r2SCAN+rVV10 run on InGaZnO4 with an amorphous structure, reaction In-O + H2S → In-SH + H-O of one molecule with one In-O bond, representative In–O bond of 2.19 Å, attacked In 6-coordinated by O, leaving O bonded to 4 In at 108°, 112° and 139° to the bond, product state (remark: a learned potential made the glass; other bonds change too; the attacked bond doesn't fully break) finished: Bader charge on In at the site of attack = 1.93 e, Bader charge of the leaving oxygen = -1.27 e, Bader charge on the S atom of the molecule = -0.52 e, Bader charge on the transferred H atom = 0.54 e